DFT results

r²SCAN predicts that CaP2N4 [Cc] has an electron density of states mass of 1.2 m_e, an effective density of conduction states at 300 K of 3.5e+19 per cm³, a distance to the next conduction band of 0.11 eV, a hole mass of 1.3 m_e, a hole density of states mass of 2.3 m_e and an effective density of valence states at 300 K of 9e+19 per cm³.
r²SCAN predicts that rhombohedral BiLi3S3 [No. 148] has an electron density of states mass of 4.4 m_e, an effective density of conduction states at 300 K of 2.3e+20 per cm³, a distance to the next conduction band of 0.09 eV, a hole mass of 1.3 m_e, a hole density of states mass of 1.2 m_e and an effective density of valence states at 300 K of 3.4e+19 per cm³.